Simulation summary

When a freestanding NW (wire axis ∥ [100], D = 1.5 nm) of intermetallic Os2Al3 (I4/mmm) (40 atoms per repeat, as Al24Os16) is calculated with PBEsol on rescaled r2SCAN geometries (remark: functionals differ widely on its moments; its moments gain little, and may vanish with more k-points), the density of states at the Fermi level is 0.567 states/(eV atom).